First-principles data

Ba2SnTe3 [P-1], P substituting for Te (5-fold site), 1 in 18
functional: PBEsol
ΔE_sub: 1.9 eV